First-principles data

KTl₂ZnCl₅ [No. 4] by r²SCAN+rVV10 => formation energy -1.51 eV/atom
Tl₂O₂F [No. 12] by r²SCAN+rVV10 => formation energy -1.12 eV/atom
kagome-staircase cobalt orthovanadate by r²SCAN+U+rVV10 => formation energy -1.90 eV/atom
CaSc₂Si₂ [No. 139] by DFT-r2SCAN => formation energy -0.55 eV/atom
Sr₂CrOsO₆ [No. 225] by DFT-r2SCAN => formation energy -2.43 eV/atom
Ni₃CdN [No. 221] by r²SCAN+rVV10 => formation energy -0.13 eV/atom
Nb₂OTe₂ [No. 139] by r²SCAN+rVV10 => formation energy -1.15 eV/atom
Ti₄MoC₅ [No. 87] by DFT-r2SCAN => formation energy -0.82 eV/atom
Li₃Ni₄RuO₈ [No. 166] by DFT-r2SCAN => formation energy -1.43 eV/atom
ScS2 [Pa-3] by DFT-PBE => formation energy -1.27 eV/atom
CaMg₂TeO₆ [No. 146] by r²SCAN+rVV10 => formation energy -2.46 eV/atom
Tl₂HgZnF₆ [No. 148] by DFT-r2SCAN => formation energy -2.04 eV/atom
cesium lead bromide [No. 63] by DFT-r2SCAN => formation energy -1.49 eV/atom
Ni₄Zn [No. 87] by DFT-r2SCAN => formation energy -0.08 eV/atom
Sc₂Al₇ [No. 12] by DFT-PBE => formation energy -0.28 eV/atom
CsZnGaAs₂ [No. 119] by r²SCAN+rVV10 => formation energy -0.52 eV/atom
tetragonal Ni₁₂P₅ by DFT-PBE => formation energy -0.49 eV/atom
SrCrF₄ [No. 123] by r²SCAN+U => formation energy -3.41 eV/atom
Sc₅NiTl₃ [No. 193] by DFT-r2SCAN => formation energy -0.40 eV/atom
SrP₂O₄F₄ [No. 15] by DFT-r2SCAN => formation energy -2.89 eV/atom
Y₂MgGe₂ [No. 127] by DFT-PBE => formation energy -0.80 eV/atom
Na2Mg(N3)4 [P2/m] by DFT-r2SCAN => formation energy -0.04 eV/atom
K₆Na₅Al₃H₁₈ [No. 65] by DFT-r2SCAN => formation energy -0.25 eV/atom
Rb₂MnBr₅ [No. 123] by r²SCAN+U => formation energy -1.30 eV/atom
Ti₃Re₃Si₂B [No. 143] by DFT-r2SCAN => formation energy -0.71 eV/atom
HfPtSn [F-43m] by DFT-r2SCAN => formation energy -1.09 eV/atom
BeCr₁₂GeO₂₁ [No. 146] by r²SCAN+U => formation energy -2.34 eV/atom
rhombohedral Sb2Te3 [R-3m] by r²SCAN+D4 => formation energy -0.13 eV/atom; vs measured: formation enthalpy = -56.5 kJ/mol (rhombohedral, 298 K)
KCo4Se4 [Cmmm] by DFT-r2SCAN => formation energy -0.45 eV/atom
BiMnOsO6 [P312] by r²SCAN+U => formation energy -1.50 eV/atom
BaMnO4 [I41/amd] by DFT-PBE => formation energy -2.07 eV/atom; vs measured: BaMnO4 (Pnma): formation enthalpy = -282 kcal/mol
Rb₃HgF₅ [No. 15] by r²SCAN+rVV10 => formation energy -2.49 eV/atom